NbTi2Mo5 (space group I4/mmm, tetragonal), in the NbW2Mo5 lattice by HSE06 hybrid DFT => theoretical bandgap 0.00 eV
TaNi2Cu (space group I-4m2), on the lattice of ZrNi2Cu by r2SCAN meta-GGA (remark: doubtful) => c-axis unscreened plasma energy 2.004 eV
MgN6 (space group Fddd) by r2SCAN meta-GGA => average nearest-neighbor distance 1.287 Å, average nearest-neighbor distance at the 8-coordinate Mg site 2.532 Å
Si2GeSSe5 (space group P3m1, trigonal) by r2SCAN+rVV10 => frequency of the lowest Γ-point optical mode (negative values denote imaginary frequencies) 21.25 1/cm
Mg4HgZnO6 (space group P-3m1, trigonal) by r2SCAN meta-GGA => electron band mass 0.53 m0
Ti2Co3NiAl6 (space group I4mm, tetragonal), under 3 GPa by r2SCAN meta-GGA => V/N 12.7 Å3/atom
ScPdAuZn (space group F-43m, cubic) by LAK => formation enthalpy -0.64 eV/atom
Zn4SSeTe2 (space group Amm2, orthorhombic) by DFT-LDA => formation enthalpy -0.54 eV/atom
cubic InN by r2SCAN meta-GGA => lattice parameter a 4.999 Å, ρ_calc 6.849 g/cc, average nearest-neighbor distance 2.165 Å, average distance between In and its 4 nearest neighbours 2.165 Å [lab value: a = 4.98 Å (cubic, 300 K), density 6.97 g/cm³ (cubic, X-ray)]
D022-Mn3Ga (space group I4/mmm), -2% uniaxial strain along [001] by WC => net spin moment 0.43 μB/atom [lab value: unstrained Mn3Ga (D0_22, I4/mmm): saturation moment per atom 0.1 μB]
zinc-blende CdSe (space group F-43m), +1% uniaxial strain along [110] by mBEEF => theoretical bandgap 1.19 eV [lab value: unstrained CdSe (zincblende, F-43m): band gap 1.7 eV (300 K)]
FeO2 (space group P42nm, tetragonal), +1.6% [100] uniaxial strain, lateral dimensions fixed by HSE06 hybrid DFT => net spin moment 0.00 μB/atom
rocksaline MgMoN2, (10-10)-plane biaxial strain: +4.5%, cell clamped out of plane by rev-vdW-DF2 => energy difference ΔE with respect to the unstrained lattice 67.39 meV atom⁻¹, average in-plane stress (σxx + σyy)/2 (tensile > 0) 22.44 GPa
RbK3Se2 (space group P-4m2) by DFT (PBEsol) => elastic Debye temperature θD 173.2 K
TiZrAg (space group I4mm) by PET-OMat-S (machine-learned potential) => bulk modulus K 99 GPa
ZrPtSSe3 (space group P3m1, trigonal) by rVV10 => electronic density of states near the Fermi level (within about 0.2 eV) 0.123 states/eV per atom
B6P (space group R-3m, rhombohedral), under 15 GPa by DFT-LDA => V/N 8.0 Å3/atom
CsKAg2O4 (space group C2, monoclinic), (001)-plane biaxial strain: -3%, cell clamped out of plane by r2SCAN+D3(BJ) => energy difference ΔE with respect to the unstrained lattice 7.767 meV atom⁻¹, average in-plane stress (σxx + σyy)/2 (tensile > 0) -2.039 GPa
SrSiTeO6 (space group P-6c2, hexagonal) by DD-r2SCANH => theoretical smallest direct gap 7.379 eV
Hg3Mg2Zn2Se7 (space group P1, triclinic) by r2SCAN meta-GGA => formation enthalpy -0.76 eV/atom
Li2CdGeSe2Te2 (space group Fmm2), -1% biaxial strain in the (010) plane by DFT-LDA => energy difference ΔE with respect to the unstrained lattice 1.100 meV atom⁻¹, average in-plane stress (σxx + σyy)/2 (tensile > 0) -0.631 GPa
CaGe (space group Cmcm), +3% biaxial strain in the (001) plane by PBEsol+D3 => electronic density of states near the Fermi level (within about 0.2 eV) 0.472 states/eV per atom, energy difference ΔE with respect to the unstrained lattice 13.59 meV atom⁻¹, average in-plane stress (σxx + σyy)/2 (tensile > 0) 3.031 GPa
ScZr2N3 (space group Immm, orthorhombic) by DFT (PBEsol) (remark: without LO-TO splitting) => highest optical phonon frequency at Γ 542 1/cm
Cd3InAlS6 (space group R3m, rhombohedral) by PET-OMat-S+D3(BJ) (machine-learned potential) => frequency of the lowest Γ-point optical mode (negative values denote imaginary frequencies) 23.45 1/cm
bixbyite In2O3, -1.5% isotropic strain within the (111) plane by HSE06 hybrid DFT => theoretical bandgap 2.70 eV [lab value: unstrained In2O3 (bixbyite, Ia-3): band gap 2.9 eV (direct)]
NaHgSbO4 (space group I-4) by r2SCAN meta-GGA => V/N 18.3 Å3/atom
InSnBi (space group F-43m, cubic) by MS2 => theoretical bandgap 0.00 eV
Zn2AlPN4 (space group I-4, tetragonal) by HSEsol => theoretical bandgap 4.37 eV
hexagonal NbSi2 by rMS-RPBEl => formation enthalpy -0.54 eV/atom [lab value: formation enthalpy -32.1 kcal/mol (298 K)]
Hf2V3NbN6 (space group P-6m2), on the lattice of Hf2Ta3NbN6 by DFT (PBEsol) => resistivity ρ at 300 K 53.0 μΩ·cm
HfCdGa2 (space group P4/mmm, tetragonal) by r2SCAN meta-GGA => lattice parameter a 4.239 Å, c lattice constant 3.991 Å, ρ_calc 9.965 g/cc, average nearest-neighbor distance 2.911 Å
KScO2 (space group P63/mmc, hexagonal) by HSE06 hybrid DFT => theoretical smallest direct gap 6.029 eV